Calculated properties

Crystal; Space group; System; Method; Remark; Principal ⁹¹Zr hyperfine value (smallest in size) [MHz]; Principal ⁹¹Zr hyperfine value (middle in size) [MHz]; Principal ⁹¹Zr hyperfine value (largest in size) [MHz]
monoclinic ZrO2; P21/c; F on O's site next to N on O's site, charge -1, spin 1/2, on the O site with 4 Zr at a mean 2.21 Å and the O site with 3 Zr at a mean 2.09 Å, about C1 symmetry, nucleus: Zr with 6 O at 2.10 to 2.30 Å and 1 F at 2.18 Å, with the most spin; HSE06; "hardly checked against measurements for such a metal; much of the isotropic part may be the PAW potential's error; the isotropic part is numerically unsure by about 3 MHz; the orbital term is left out, and may be large; the isotropic part lacks core polarization"; 30.9; 57.1; 68.9
HfZrO4 (hafnium zirconate); No. 7; O vacancy defect paired with Ta on the Hf site (VO–TaHf), polar orthorhombic phase, Hf and Zr in alternate (001) planes, charge 0, spin 1/2, on the O site with 2 Hf and 2 Zr at a mean 2.19 Å, about C1 symmetry, nucleus: Zr with 6 O at 2.07 to 2.21 Å, 3.32 Å from the atom with the most spin; HSE06; "hardly checked against measurements for such a metal; the isotropic part is numerically unsure by about 3 MHz; the isotropic part lacks core polarization"; 9.27; 13.1; 14.1